{"formula": "CrScTeO6", "sg": "P321", "xc": "r2SCAN+U", "computed direct gap Eg^dir [eV]": 3.07, "computed band gap in the presence of spin-orbit coupling [eV]": 2.74}
{"formula": "Ca4AsI5", "sg": "C2/m", "xc": "the study of doping limits (r2SCAN, against HSE06's band edges)", "n-type Fermi-level pinning position below the conduction band edge [eV]": -0.59, "p-type dopability limit above the valence band edge [eV]": 0.42}